{"formula": "chromium(III) fluoride(10-10) slab", "sg": "R-3c", "case": "d_slab = 7.1 Å", "xc": "AM05", "electron affinity (EA) [eV]": 5.9}
{"formula": "Cd3HgCl5Br3", "sg": "Cm", "case": "sheet, 1 layer", "xc": "PBEsol+D3(BJ)", "electron affinity (EA) [eV]": 4.7}
{"formula": "Na2Li2TeSe", "sg": "R3m", "case": "(11-20) surface, 11.8 Å film", "xc": "PBEsol+D3(BJ)", "electron affinity (EA) [eV]": 2.4}
{"formula": "ordered W0.5Mo0.5Se2", "sg": "Pmma", "case": "nanosheet, layer number N = 1", "xc": "r²SCAN+rVV10", "electron affinity (EA) [eV]": 3.9}
{"formula": "2H-Si0.5Ge0.5(10-10) slab", "case": "d_slab = 10.1 Å, hydrogen termination", "xc": "AM05", "electron affinity (EA) [eV]": 3.4}
{"formula": "Ag2Tl2AsCl(100) slab", "sg": "Pmn2_1", "case": "d_slab = 9.2 Å", "xc": "DFT (PBEsol)", "electron affinity (EA) [eV]": 3.8}
{"formula": "aluminum nitride(11-20) slab", "case": "d_slab = 6.3 Å", "xc": "DFT (PBE)", "electron affinity (EA) [eV]": 3.1, "experimental value": "AlN (wurtzite, P63mc): electron affinity 1.9 eV (298 K)"}
{"formula": "orthorhombic tridymite (silica)", "sg": "C222_1", "case": "(110) face, d_slab = 4.4 Å", "xc": "revPBE", "electron affinity (EA) [eV]": 2.0, "experimental value": "SiO2 (amorphous): electron affinity 0.9 eV (300 K, approximate)"}
{"formula": "ordered In0.5Ga0.5S", "sg": "P6_3mc", "case": "nanosheet, 3-layer", "xc": "HSE06@PBE", "remark": "doubtful", "electron affinity (EA) [eV]": 4.9}
{"formula": "Al2GaAs3(010) slab", "sg": "Imm2", "case": "d_slab = 6.1 Å", "xc": "DFT (PBEsol)", "electron affinity (EA) [eV]": 4.9}
{"formula": "gallium selenide", "case": "nanosheet", "xc": "HSE06@PBE", "electron affinity (EA) [eV]": 3.2}
{"formula": "aluminum chloride", "sg": "C2/m", "case": "nanosheet, 2-layer", "xc": "HSE06@PBE", "electron affinity (EA) [eV]": 1.9}
{"formula": "Sb6SSe4Te4", "sg": "Cm", "case": "nanosheet, layer number N = 1", "xc": "rVV10", "remark": "doubtful", "electron affinity (EA) [eV]": 4.8}
{"formula": "CuPt-ordered In0.5Ga0.5Sb(11-20) slab", "case": "d_slab = 4.5 Å", "xc": "DFT (PBE)", "electron affinity (EA) [eV]": 3.8}
{"formula": "indium sulfide", "sg": "R-3m", "case": "nanosheet, 3-layer", "xc": "r²SCAN+D4", "electron affinity (EA) [eV]": 5.9}
{"formula": "Li2TaSbO6", "sg": "R-3", "case": "(11-20) surface, 7.8 Å film", "xc": "DFT (PBE)", "electron affinity (EA) [eV]": 5.0}
{"formula": "GaAl2P3", "sg": "P3m1", "case": "(11-20) surface, 3.9 Å film", "xc": "DFT (PBEsol)", "electron affinity (EA) [eV]": 3.9}
{"formula": "HfThSi2O8", "sg": "I-4m2", "case": "(100) surface, 6.9 Å film", "xc": "r²SCAN+rVV10", "electron affinity (EA) [eV]": 2.8}
{"formula": "zinc metastannate(001) slab", "sg": "C2/m", "case": "d_slab = 12.0 Å", "xc": "optB86b-vdW+U", "electron affinity (EA) [eV]": 6.3}
{"formula": "Hf2ZrS2Se4", "case": "nanosheet", "xc": "r2SCAN meta-GGA", "electron affinity (EA) [eV]": 5.1}
{"formula": "ordered Ga0.5Al0.5As(010) slab", "sg": "Cm", "case": "d_slab = 4.0 Å", "xc": "HSE06@PBE", "electron affinity (EA) [eV]": 3.4}
{"formula": "YPaO4(110) slab", "sg": "I4_1/amd", "case": "d_slab = 3.8 Å", "xc": "DFT (PBEsol)", "electron affinity (EA) [eV]": 2.3}
{"formula": "ordered W0.5Mo0.5S0.5Se1.5", "sg": "Pmn2_1", "case": "nanosheet, 4-layer", "xc": "r²SCAN+D3(BJ)", "remark": "doubtful", "electron affinity (EA) [eV]": 3.8}
{"formula": "zinc silicate-II(110) slab", "case": "d_slab = 5.0 Å", "xc": "DFT (PBE)", "electron affinity (EA) [eV]": 4.8}